DFT results

When the gas-phase reaction CH3CH2I → C2H4 + HI is calculated with rev-vdW-DF2//PBE0-D3(BJ) (remark: not checked against measurements), the molar reaction enthalpy at 298 K is 90.1 kJ/mol.
We ran r2SCAN-D4//PBE0-D3(BJ) on the gas-phase reaction Ta(NtBu)(NEt2)3 + H2 → Ta(NtBu)H(NEt2)2 + HNEt2 (remark: not checked against measurements) and found that its enthalpy change of the reaction at 298 K is 81.2 kJ/mol.
We ran PBE0-D3(BJ)//ωB97X-D3(BJ) on the gas-phase reaction Ti(N(CH3)2)4 + C6H5OH → Ti(OC6H5)(N(CH3)2)3 + HN(CH3)2 (second reactant: a molecular model of a phenolic hydroxyl; surface modeled: an oxidised carbon mask, or a resist) (remark: not checked against measurements) and found that its ΔH of reaction at 298 K is -73.4 kJ/mol.
When the gas-phase protolysis ScCp3 + HCl → ScCp2Cl + CpH is calculated with r2SCAN-D4//ωB97X-D3(BJ) (remark: the same calculation in ωB97M-V missed its lab check on transition metals' reaction enthalpies), the ΔH of reaction at 298 K is -96.5 kJ/mol.
When the gas-phase reaction GaH2(OiPr) → GaH3 + Me2CO is calculated with PBE0-D3(BJ) (remark: not checked against measurements), the enthalpy change of the reaction at 298 K is 115.8 kJ/mol and the reaction entropy at a temperature of 298 K and a pressure of 1 bar is 155 J/(mol K).
We ran RPBE//PBE0-D3(BJ) on the gas-phase reaction SiCl3N(C(CH3)(NCH(CH3)2))(CH(CH3)2) → SiCl3NHCH(CH3)2 + CH3CH(CH3)NCCH2 (remark: not checked against measurements) and found that its molar reaction enthalpy at 298 K is 57.7 kJ/mol.
We ran ωB97M-V//PBE0-D3(BJ) on the gas-phase reaction AlMe2(NHiPr) → AlHMe2 + HN=CMe2 (remark: not checked against measurements) and found that its enthalpy change of the reaction at 298 K is 174.5 kJ/mol, its Gibbs energy change on reaction at 298 K and 1 bar is 123 kJ/mol, its Gibbs energy change on reaction at 500 K and 1 bar is 86 kJ/mol and its Gibbs energy change on reaction at 700 K and 1 bar is 50 kJ/mol.
When the gas-phase reaction Si(CH3)3(OC(CH3)(CHC(CH3)(O))) → Si(CH3)(OC(CH3)(CHC(CH3)(O))) + C2H6 is calculated with optB88-vdW//PBE0-D3(BJ) (remark: not checked against measurements), the molar reaction enthalpy at 298 K is 125.3 kJ/mol.
When the homogeneous gas reaction in which IrCl(CO)3 and BH3 swap ligands to yield IrH(CO)3 and BH2Cl is calculated with PBE0-D3(BJ)//ωB97X-D3(BJ) (remark: not checked against measurements), the ΔH of reaction at 298 K is -35.3 kJ/mol.
When the insertion HfI4(g) + SiH2(g) → Hf(SiH2I)I3(g) is calculated with ωB97M-V//ωB97X-D3(BJ) (remark: this method missed its lab check on transition metals' reaction enthalpies; the bond is only partly broken in the product), the ΔH of reaction at 298 K is -140.8 kJ/mol, the free enthalpy of reaction Δ_rG at 100 °C and 1 bar is -88.0 kJ/mol, the free enthalpy of reaction Δ_rG at 200 °C and 1 bar is -73.5 kJ/mol, the free enthalpy of reaction Δ_rG at 300 °C and 1 bar is -59.1 kJ/mol and the free enthalpy of reaction Δ_rG at 400 °C and 1 bar is -44.9 kJ/mol.
When the gas-phase reaction Hf(N(CH3)2)4 + Si(NH2)4 → Hf(NHSi(NH2)3)(N(CH3)2)3 + HN(CH3)2 (second reactant: a molecular model of an amino group; surface modeled: silicon nitride) is calculated with r2SCAN-D4//ωB97X-D3(BJ) (remark: not checked against measurements; the new group bends back onto the metal, which a surface may not allow), the ΔH of reaction at 298 K is -40.0 kJ/mol.
When the homogeneous gas reaction in which NbF5 and Al(CH3)2Cl swap ligands to yield NbClF4 and Al(CH3)2F is calculated with r2SCAN-D4//ωB97X-D3(BJ) (remark: not checked against measurements), the ΔH of reaction at 298 K is 5.6 kJ/mol.